Calculated properties

Calculations on the (110) surface of YMn2GeC in Cmcm with DFT-r2SCAN yield a work function φ of 3.15 eV.

With DFT-r2SCAN, we obtain for orthorhombic Ga<sub>2</sub>Ta<sub>3</sub>Hf(100) in Fmm2, No. 42 a work function φ of 4.64 eV.

With DFT-PBEsol, we obtain for orthorhombic Co<sub>2</sub>Sm<sub>3</sub>Ge<sub>3</sub>(170) in Cmcm, No. 63 (spin polarization neglected) a work function φ of 3.04 eV.

With DFT-r2SCAN, we obtain for tetragonal CoEuGe<sub>3</sub>(100) in I4mm, No. 107 a work function φ of 3.90 eV.

Calculations on the (0001) surface of Mn2Co3Si in P63/mmc with DFT-r2SCAN yield a work function φ of 4.28 eV.

With DFT-r2SCAN, we obtain for the (10-1) surface of Ag2Au2In in C2/m a work function φ of 4.33 eV.

With DFT-r2SCAN, we obtain for orthorhombic V<sub>3</sub>Ta<sub>2</sub>B<sub>6</sub>(131) in Cmmm, No. 65 a work function φ of 4.45 eV.

Calculations on hexagonal Fe<sub>2</sub>AcH<sub>6</sub>(10-10) in P6/mmm, No. 191 with DFT-r2SCAN yield a work function φ of 3.34 eV.

With DFT-r2SCAN, we obtain for the (110) surface of delta-YH2 in Fm-3m a work function φ of 2.08 eV.

With DFT-r2SCAN, we obtain for the (101) surface of Tb2Rh3Ga5 in Ibam a work function φ of 3.97 eV.

With DFT-r2SCAN, we obtain for monoclinic Al<sub>4</sub>FeGd(120) in P2<sub>1</sub>/m, No. 11 a work function φ of 4.14 eV.

With DFT-r2SCAN, we obtain for the (11-20) surface of Fe2Co2Al in R-3m a work function φ of 4.76 eV.

With DFT-r2SCAN, we obtain for cubic V<sub>6</sub>GeP(201) in Pm-3, No. 200 a work function φ of 4.40 eV.

With DFT-r2SCAN, we obtain for the HoCoAl2 (010) surface in Cmcm (spin polarisation off) a work function φ of 2.76 eV.

Calculations on rhombohedral Mg<sub>3</sub>Li<sub>2</sub>Si<sub>2</sub>(01-12) in R-3m, No. 166 with DFT-r2SCAN yield a work function φ of 2.88 eV.

Calculations on the (112) surface of Hf3Zn5 in Cmcm with DFT-r2SCAN yield a work function φ of 4.27 eV.